DFT results

| Compound | Space group | Case | Method | Remark | Result |
|---|---|---|---|---|---|
| CuHgF5 | P-1 | point defect Hg_Cu^×, 28-atom cell | PBEsol | doubtful: the moment doesn't fit the electron count, so bands are partly filled on this k-mesh | net magnetic moment of the simulation cell (spin only) 1.821 Bohr magnetons; highest spin magnetic moment among all atomic sites 0.848 Bohr magnetons |
| monoclinic NaSbS2 (001) | C2/c | 14.2 Å film | HSE06 | - | ionization energy 5.10 eV |
| Pd6In5Sn3 | Cm | - | r2SCAN | - | formation energy -0.44 eV/atom |
| W2MoReS8 | Imm2 | point defect Mo_W^×, 24-atom cell, from the pure elements | HSE06 | doubtful: it includes the strain energy of another functional's geometry | E_form -0.21 eV |